Calculated properties

Task: estimate the r2SCAN meta-GGA result for Ni6SiSb in P4/mmm.
Answer: calculated band gap 0.00 eV